* bixbyite yttrium sesquioxide, fluorine replacing oxygen paired with an yttrium vacancy (FO–VY), charge -1, spin 1/2, on the Y site with 6 O at a mean 2.28 Å, about C1 symmetry, nucleus: Y with 6 O at 2.23 to 2.32 Å, 2.3 Å from the atom with the most spin: HSE06 hybrid DFT (remark: this charge is never the stable one; the isotropic part lacks core polarization) ⁸⁹Y principal hyperfine coupling constant (smallest in magnitude) 5.65 MHz, ⁸⁹Y hyperfine A-tensor eigenvalue of second-largest magnitude 6.84 MHz, yttrium-89 principal hyperfine coupling of greatest magnitude 7.13 MHz